Simulation summary

RPBE//r²SCAN+rVV10 gives the reaction O-H* + MoO2Cl2 → O-MoO2Cl* + HCl (first ligand exchange) on OH/H-terminated Si(100)-(2×1), one of each per dimer, with all OH groups on the same side of the dimer row (1.18 nm² cell) (remark: not checked against measurements) a reactant adsorption energy (negative if bound) of 0.29 eV, an E_rxn (separated products vs. separated reactants) of 0.47 eV, a reaction energy to the adsorbed product state, referenced to the separated reactants, before desorption of 0.75 eV and an E_des of the gaseous product of -0.28 eV.
r²SCAN-D4//ωB97X-D3(BJ) gives the gas-phase dissociation InMe2(dmp) → InMe(dmp) + CH3 (dmp: 3-dimethylaminopropyl) (remark: not checked against measurements) an energy required to break the bond at T = 0 K of 2.51 eV.
rev-vdW-DF2//r²SCAN+rVV10 predicts that the etch step *RuF + *F → RuF2(g) (the Ru is an adatom, and takes F from the terrace) on Ru(0001) with 4.0 F/nm² on the terrace (1.01 nm² cell) (remark: not checked against measurements; the open-shell product is less sure) has a max_(i<j) (Ej − Ei) along the reaction path, including desorption of 4.37 eV.
scalar-relativistic r²SCAN gives a pair of neutral Tc and Ta atoms in vacuum (lowest electronic state found) a HOMO energy at 0.8 Å of -3.26 eV, a HOMO energy at 0.9 Å of -3.41 eV, a HOMO energy at 1 Å of -3.49 eV, a HOMO energy at 1.1 Å of -3.56 eV, a HOMO energy at 1.2 Å of -3.66 eV and a HOMO energy at 1.3 Å of -3.73 eV.
r²SCAN+rVV10//rev-vdW-DF2 predicts that the surface reaction CH2CH_ads → C2H2_ads + H_ads on NiAl(110), Al/Ni termination (remark: not checked against measurements) has a ΔEr (each adsorbed species calculated separately) of -0.47 eV.
r²SCAN-D4/SMD//B3LYP-D4 predicts that the aqueous cleavage of the Si-O bond of SiH(SiH3)2-OH (a cluster model of silicon) by HF2⁻ (3 further explicit waters, etchant at 1 mol/L, associative path) (remark: this method missed its lab check) has a Gibbs energy change ΔG for forming the prereaction complex from the separated reactants at 25 °C of 14.6 kJ mol⁻¹, a Gibbs free energy of the first transition state (Si-F bond formation and 2 H transfers) relative to the separated reactants at 25 °C of 44.3 kJ mol⁻¹, a Gibbs free energy of the intermediate (adduct) relative to the separated reactants at 25 °C of 35.0 kJ mol⁻¹, a Gibbs energy change from the separated reactants to transition state 2 (Si–O bond scission accompanied by 2 hydrogen transfers) at 25 °C of 41.2 kJ mol⁻¹ and a G(product complex) − G(separated reactants) at 25 °C of 5.3 kJ mol⁻¹.
r²SCAN+rVV10 gives an isolated slab with 6 metal-atom layers built from bulk P42/nmc Hf0.5Zr0.5O2 in the (001) orientation (indexed on a 3.6 × 3.6 × 5.2 Å cell, Hf and Zr in alternate planes, 2×1 cell, bare) (remark: this method missed its lab check; it may have no barrier to the lower form; only metastable) a bulk-referenced out-of-plane strain between cation planes 1 and 2 (labeled from the surface, two-face average) of 1.8 %, a bulk-referenced out-of-plane strain between cation planes 2 and 3 (labeled from the surface, two-face average) of 0.9 % and a bulk-referenced out-of-plane strain between cation planes 3 and 4 (labeled from the surface, two-face average) of 0.5 %.
ωB97M-V without VV10//ωB97X-D3(BJ) predicts that gaseous TaFCl2 (name: dichlorofluorotantalum) (remark: not checked against measurements; a ground state's spin is unsure; spin-contaminated) has an orientationally averaged static electronic polarizability of 11.0 Å³.
rev-vdW-DF2 gives the reaction Al(CH3)3* → Al(CH3)2* + CH3* on Al-terminated θ-CuAl2(001) precovered with 2.2 dmap per nm² (1.83 nm² cell, dmap: 1-dimethylamino-2-propoxide) (remark: this method missed its lab check on clean surfaces' barriers; the surface itself rearranges; the layer rearranges into a higher form than its reference, and a lower one may exist; getting through the layer probably has a higher barrier; it binds differently on the clean surface; the clean surface's cell may differ in width) an ETS(covered) − ETS(clean), both relative to the gas phase of 0.69 eV.
r²SCAN+rVV10//rev-vdW-DF2 predicts that MoHCl4/Mo(110) (remark: the same calculation in rev-vdW-DF2 missed its lab check; some starts fell apart, so it may be short-lived) has an E_form (ref. Mo(s), HCl(g), H2(g)) of -6.39 eV.
HSE06 on r²SCAN geometries gives an O atom (bonded to 1 In, 1 Ga and 1 Zn; 2.60 Å from the defect) at an O vacancy holding two H (charge +2; as one H on metal and a hydroxyl; the missing O was bonded to 3 Ga; nearest metals Ga at 1.6 Å, Ga at 2.1 Å, Ga at 2.7 Å, Ga at 2.9 Å and In at 3.4 Å) in melt-quenched amorphous InGaZnO4 (quench rate 3 K/ps) (remark: such values missed their lab check; a learned potential made the glass; includes a lasting rearrangement of the glass) a ¹⁷O QCC (C_Q) of 6.25 MHz.
r²SCAN + Boltzmann transport with a constant mean free path gives Sr3Sn5 in Cmcm (r2SCAN structure, axes b < a < c) (remark: this method missed its lab check; the bands' parts of the mean Hall coefficient nearly cancel, so unequal scattering could change even its sign) an ordinary low-field Hall coefficient RH for B ∥ a at 295 K (negative for electrons) of 2.42 ×10⁻¹⁰ m³/C, a low-field Hall coefficient R0 for H ∥ b at T = 295 K of 0.865 ×10⁻¹⁰ m³/C, an ordinary Hall coefficient R0 in the low-field limit (T = 295 K, H ∥ c, negative for electrons) of 0.049 ×10⁻¹⁰ m³/C and a low-field ordinary Hall constant at 295 K, averaged over field directions (positive if hole-like) of 1.11 ×10⁻¹⁰ m³/C.
PBE0-D3(BJ) gives gaseous CrCl3 a dipole moment of 0.33 D, an energy of the highest-lying occupied molecular orbital of -8.61 eV, a calculated HOMO–LUMO gap of 3.98 eV, a ZPE of 9.8 kJ mol⁻¹, a standard molar entropy at 298 K of 340 J/(mol K) and a harmonic vibrational frequency of the most intense IR band of 505 cm-1.
DFT (PBEsol) gives w-GaN ((0001) film at -3% biaxial strain) (remark: not checked against measurements) a low-frequency dielectric constant for E ⊥ c, clamped cell of 9.37 and a c-axis static dielectric constant, strain-clamped of 10.79.
PBEsol on HSE06 geometries predicts that a C substitutional on O neighboring a N substitutional on O in corundum (Al2O3) (charge +1, spin 1, about C1 symmetry, nucleus: Al with 5 O at 1.86 to 1.98 Å and 1 N at 1.96 Å, 2.76 Å from the atom with the most spin) (remark: the ground state is unsure; the isotropic part lacks core polarization) has an isotropic hyperfine parameter a for ²⁷Al of 42.1 MHz and a ²⁷Al anisotropic hyperfine constant b (A∥ = a + 2b) of 3.04 MHz.
RPBE ΔSCF on r²SCAN+rVV10 geometries gives a surface Ni atom (bonded to H and 4 Si, and to Si of the adsorbate; 0.2 Å above the adsorbate-free surface's top heavy atom) beside intact adsorbed SiH3 on bare (010) surface of NiSi (space group Pnma, b < a and b < c) (coverage 0.89 per nm²) (remark: its lab check passed, but had no case like this; the thin slab distorts; the surface is metastable, as it has a lower form; at best metastable, as a reacted form is lower) an EB(Ni 2p3/2) − EB(substrate Ni 2p3/2) of -0.51 eV.
hybrid DFT (HSE06) predicts that B on Si's site near the interface of SiO2 on Si(001) (3.7 Å into the Si from interface 1) (remark: one site in one model; shallow levels aren't counted) has a stable defect charge state q from VBM to CBM of Si of -1 e.
scalar-relativistic r²SCAN gives a pair of neutral Si and Te atoms in vacuum (lowest electronic state found, spin-unrestricted) a Nα − Nβ at R = 1.3 Å of 0.00, a Nα − Nβ at R = 1.4 Å of 0.00, a Nα − Nβ at R = 1.5 Å of 0.00, a Nα − Nβ at R = 1.6 Å of 0.00, a Nα − Nβ at R = 1.8 Å of 0.00 and a Nα − Nβ at R = 2 Å of 0.00.
r²SCAN on r²SCAN+rVV10 geometries predicts that a surface Ru atom (bonded to 6 Al and 4 Ru, and to Cl of the adsorbate; level with the adsorbate-free surface's top heavy atom; one of 4 alike) beside intact adsorbed TiCl4 on bare RuAl(110) surface (coverage 1.00 per nm²) (remark: partly dissociated, with a bond stretched by over 18%; at best metastable, as a reacted form is lower) has a Bader atomic charge q(Ru) in the electronic ground state of -1.50 e, a Bader charge of Ru with the core hole (hole charge included) of -1.38 e and an initial-state ΔBE(Ru 3d5/2) range across like atoms (max − min) of 0.10 eV.
PBEsol on r²SCAN geometries gives the coherent twin boundary on (111) in Pb in Fm-3m (remark: not checked against measurements) a planar fault energy of 22.0 mJ/m².
HSE06 on r²SCAN geometries gives the prismatic stacking fault on (11-20) in GaAs in P63mc, No. 186 (with a shift of 1/2[1-101]) (remark: not checked against measurements) a planar fault energy of 440 mJ/m².
CCSD(T)//ωB97X-D3(BJ) gives the gas-phase dissociation BH(NMe3) → BH + NMe3 (remark: not checked against measurements; a ground state's spin is unsure) an energy required to break the bond at T = 0 K of 1.05 eV.
hybrid DFT (HSE06) predicts that Au2PbP2 in Cmcm, No. 63 (r2SCAN structure, axes a < c < b) has a ⟨vF⟩ of 9.18 ×10⁵ m/s.
r²SCAN+rVV10 gives the ligand transfer F* + HCl → Cl* + HF, which hands Cl to a top Si atom (originally bonded to 3 O and 1 F) on α-cristobalite SiO2(101) with 4.9 F per nm² (1.63 nm² cell) (remark: not checked against measurements) a reactant adsorption energy before reaction (negative means binding) of -0.21 eV, a reaction energy at infinite separation of both reactants and products of 0.54 eV, a reaction energy to the adsorbed products, referenced to the separated reactants, excluding desorption of 0.30 eV and a desorption energy (E_des) of the gas-phase product of 0.24 eV.
RPBE on r²SCAN+rVV10 geometries predicts that one Au atom on a freestanding ML h-BN membrane with a single N-site vacancy (V_N) (remark: the same calculation in r2SCAN+rVV10 missed its lab check) has a binding energy at the most stable site, relative to the free atom (positive = bound) of 2.74 eV, a transition-state energy relative to the isolated atom, for passage through the sheet of 1.12 eV, an energy of the lowest-energy site referenced to the adatom on the pristine sheet of -2.93 eV and a transition-state energy for passing through the sheet, relative to an adatom on the pristine sheet of 0.93 eV.
CCSD(T)//ωB97X-D3(BJ) gives the process TaH2Cl(g) + e⁻ → TaHCl(g) + H⁺(g) + 2e⁻ (remark: not checked against measurements; a ground state's spin is unsure) a thermochemical reaction threshold ΔE(0 K) of 16.82 eV.
r²SCAN (VASP) predicts that Sn on Al's site at the intrinsic stacking fault on (111) in Al in Fm-3m has a net atomic charge of Sn from Bader analysis, site nearest the fault plane of -1.1 e, a d_min(Sn–Al) at the site closest to the fault plane of 2.894 Å, a distance of the Sn atom from its nominal position when occupying the site nearest the fault plane of 0.02 Å, a Bader charge of Sn far from the fault of -1.2 e, a shortest Sn–Al bond length far from the fault of 2.894 Å and an off-center displacement of Sn far from the fault of 0.00 Å.
r²SCAN+SOC predicts that SrPd5 in P6/mmm, No. 191 (r2SCAN structure) has a ⟨vF⟩ of 4.41 ×10⁵ m/s.
DLPNO-CCSD(T)/CBS//B3LYP-D4 plus ωB97M-V/SMD solvation gives the formation of Si(OH)3(NH2) and SiH3(OH) from Si(OH)2(NH2)(OSiH3) and H2O in aqueous solution (undissociated molecules at 1 mol/L in pure water, no explicit solvent) (remark: checked against only a few measurements) a reaction Gibbs energy ΔrG at 25 °C of 7.3 kJ mol⁻¹.
r²SCAN+rVV10 gives polar orthorhombic (Pca21) Hf0.5Zr0.5O2 with Sr on 6.25% of the cation sites and compensating vacancies on 3.12% of the O sites ((111) film at +2% biaxial strain, one quasi-random Hf15Zr15Sr2O62 cell) a mean Z* of Sr of 2.62 e, a mean Z* of Hf of 5.20 e, a mean Z* of Zr of 5.26 e and a mean Z* of O of -2.61 e.
rev-vdW-DF2 predicts that the band of the Si-H stretch of SiH bonded to two Ge (one mode per cell) at the reacting site after the step Cl* + H* → HCl(g) (with both atoms from the first of two neighbouring top atoms that aren't dimerised (SiH-Cl and SiH-H); each site atom also has an outer H) on otherwise H-covered Ge(001)-2×1, with its top layer of Si (2.6 nm² cell) (remark: not checked against measurements; the product may have lower forms) has an infrared band strength per cell for out-of-plane polarisation of 17 km/mol.
HSE06 on r²SCAN+rVV10 geometries gives La/Ta co-doped tetragonal HfO2 (P42/nmc) with 6.25% La and 6.25% Ta on the cation sites (clamped to the polar phase's (001) plane at -2% biaxial strain, in its own lowest orientation, one quasi-random Hf28La2Ta2O64 cell) (remark: not checked against measurements; the tetragonal cell is distorted, and is tetragonal only on average) a calculated bandgap (counting any defect levels) of 5.57 eV.